Computed values

trigonal Pt3CuAg2 (P-3m1, no. 164) was studied in DFT-r2SCAN, where its bandwidth of hyperbolic dispersion equals 0.00 eV and its average interband contribution to Im(ε) in the 800–2500 nm range equals 31.
Within DFT-r2SCAN, orthorhombic Y3Mg2AgAu3 (Amm2, no. 38) is found to have a bandwidth of hyperbolic dispersion of 0.00 eV and an average interband contribution to Im(ε) in the 800–2500 nm range of 37.
tetragonal Nb2MoCu (P4/mmm, no. 123) was studied in DFT-r2SCAN, where its bandwidth of hyperbolic dispersion equals 0.00 eV and its average interband contribution to Im(ε) in the 800–2500 nm range equals 46.
Within DFT-r2SCAN, Sc3Pd4In2 (P-3m1) is found to have a bandwidth of hyperbolic dispersion of 0.00 eV and an average interband contribution to Im(ε) in the 800–2500 nm range of 45.
Ca4HfTa3N8 (R-3m) was studied in DFT-r2SCAN, where its bandwidth of hyperbolic dispersion equals 0.26 eV and its average interband contribution to Im(ε) in the 800–2500 nm range equals 3.0.
triclinic Ta4Nb2W5 (P-1, no. 2) was studied in DFT-r2SCAN, where its bandwidth of hyperbolic dispersion equals 0.00 eV and its average interband contribution to Im(ε) in the 800–2500 nm range equals 27.
MgNi6Ga5 (Cmmm) was studied in DFT-r2SCAN, where its bandwidth of hyperbolic dispersion equals 0.00 eV and its average interband contribution to Im(ε) in the 800–2500 nm range equals 15.
Within DFT-r2SCAN, YScNiCu (Amm2) is found to have a bandwidth of hyperbolic dispersion of 0.00 eV and an average interband contribution to Im(ε) in the 800–2500 nm range of 39.
tetragonal YGa2Si (P4/mmm, no. 123) was studied in DFT-r2SCAN, where its bandwidth of hyperbolic dispersion equals 0.00 eV and its average interband contribution to Im(ε) in the 800–2500 nm range equals 50.
Within DFT-r2SCAN, tetragonal Ti4PdAl (P4/mmm, no. 123) is found to have a bandwidth of hyperbolic dispersion of 0.00 eV and an average interband contribution to Im(ε) in the 800–2500 nm range of 36.
Within DFT-r2SCAN, monoclinic BaMg9In3 (C2/m, no. 12) is found to have a bandwidth of hyperbolic dispersion of 0.00 eV and an average interband contribution to Im(ε) in the 800–2500 nm range of 63.
monoclinic Sr5Au5Zn2 (C2/m, no. 12) was studied in DFT-r2SCAN, where its bandwidth of hyperbolic dispersion equals 0.00 eV and its average interband contribution to Im(ε) in the 800–2500 nm range equals 35.
Within DFT-r2SCAN, Zr9TiIn2 (P4/mmm) is found to have a bandwidth of hyperbolic dispersion of 0.00 eV and an average interband contribution to Im(ε) in the 800–2500 nm range of 55.
tetragonal YPd9Ag2 (P4/mmm, no. 123) was studied in DFT-r2SCAN, where its bandwidth of hyperbolic dispersion equals 0.00 eV and its average interband contribution to Im(ε) in the 800–2500 nm range equals 47.
monoclinic La8PtIn2 (C2/m, no. 12) was studied in DFT-r2SCAN, where its bandwidth of hyperbolic dispersion equals 0.00 eV and its average interband contribution to Im(ε) in the 800–2500 nm range equals 46.
Within DFT-r2SCAN, Pd6SbAs2 (C2/m) is found to have a bandwidth of hyperbolic dispersion of 0.00 eV and an average interband contribution to Im(ε) in the 800–2500 nm range of 50.
Within DFT-r2SCAN, orthorhombic Ca5Mg2Ga (Pbam, no. 55) is found to have a bandwidth of hyperbolic dispersion of 0.00 eV and an average interband contribution to Im(ε) in the 800–2500 nm range of 38.
hexagonal TbPdZn (P-62m, no. 189) was studied in DFT-r2SCAN, where its bandwidth of hyperbolic dispersion equals 0.00 eV and its average interband contribution to Im(ε) in the 800–2500 nm range equals 45.
Within DFT-r2SCAN, tetragonal Fe2Ni9Al (P4/mmm, no. 123) is found to have a bandwidth of hyperbolic dispersion of 0.00 eV and an average interband contribution to Im(ε) in the 800–2500 nm range of 47.
rhombohedral Na6PdAu2 (R-3m, no. 166) was studied in DFT-r2SCAN, where its bandwidth of hyperbolic dispersion equals 0.00 eV and its average interband contribution to Im(ε) in the 800–2500 nm range equals 19.
tetragonal Au2Zn2Sn (I4/mmm, no. 139) was studied in DFT-r2SCAN, where its bandwidth of hyperbolic dispersion equals 0.00 eV and its average interband contribution to Im(ε) in the 800–2500 nm range equals 59.
orthorhombic Eu2In (Pnma, no. 62) was studied in DFT-r2SCAN, where its bandwidth of hyperbolic dispersion equals 0.00 eV and its average interband contribution to Im(ε) in the 800–2500 nm range equals 26.
Within DFT-r2SCAN, tetragonal Mg4Rh3Zn (I4/mmm, no. 139) is found to have a bandwidth of hyperbolic dispersion of 0.00 eV and an average interband contribution to Im(ε) in the 800–2500 nm range of 43.
Within DFT-r2SCAN, tetragonal Sr2Pt7AlP3 (I-4m2, no. 119) is found to have a bandwidth of hyperbolic dispersion of 0.00 eV and an average interband contribution to Im(ε) in the 800–2500 nm range of 36.
Within DFT-r2SCAN, tetragonal Pd4Zn2GaSn (P4/mmm, no. 123) is found to have a bandwidth of hyperbolic dispersion of 0.00 eV and an average interband contribution to Im(ε) in the 800–2500 nm range of 9.6.
Ta5Nb6Sb (Immm) was studied in DFT-r2SCAN, where its bandwidth of hyperbolic dispersion equals 0.00 eV and its average interband contribution to Im(ε) in the 800–2500 nm range equals 55.
Within r2SCAN+rVV10, monoclinic La6As2SeS3 (C2/m, no. 12) is found to have a bandwidth of hyperbolic dispersion of 0.00 eV and an average interband contribution to Im(ε) in the 800–2500 nm range of 3.7.
Y2Pt9Al16 (Immm) was studied in DFT-r2SCAN, where its bandwidth of hyperbolic dispersion equals 0.00 eV and its average interband contribution to Im(ε) in the 800–2500 nm range equals 35.
BaCaGa (P4/nmm) was studied in DFT-r2SCAN, where its bandwidth of hyperbolic dispersion equals 0.00 eV and its average interband contribution to Im(ε) in the 800–2500 nm range equals 15.
hexagonal CaMg2Ga6 (P6/mmm, no. 191) was studied in DFT-r2SCAN, where its bandwidth of hyperbolic dispersion equals 0.00 eV and its average interband contribution to Im(ε) in the 800–2500 nm range equals 27.
Ta4Nb3Ru (P4/mmm) was studied in DFT-r2SCAN, where its bandwidth of hyperbolic dispersion equals 0.00 eV and its average interband contribution to Im(ε) in the 800–2500 nm range equals 42.
Within r2SCAN+U, trigonal Ba2NiOsO6 (P-3m1, no. 164) is found to have a bandwidth of hyperbolic dispersion of 0.04 eV and an average interband contribution to Im(ε) in the 800–2500 nm range of 0.67.